First-principles data

r2SCAN + Landauer transport gives S at the Σ11(332)[1-10] STGB in bcc Mo (interstitial site, solute coverage 4.3 atoms/nm²) (remark: this method missed its lab check on pure metals' clean boundaries; may not be converged) a specific resistance added to the clean boundary's of -0.024 fΩ m², a specific resistance of 0.890 fΩ m², a mean electron reflection probability of 51.7 % and a Landauer conductance per area of 0.5811 ×10¹⁵ S/m².